Calculated properties

- F-43m SiGe host with nitrogen incorporated at 0.926% of the germanium lattice positions (2.2×10²⁰ cm⁻³), ordered alloy, periodic array of neutral dopants, at the undoped r2SCAN lattice, site symmetry 3m, no spin-orbit coupling: TASK on r²SCAN geometries (remark: not checked against measurements) energy of the conduction valley at L relative to the band edge (undoped host) 0.541 eV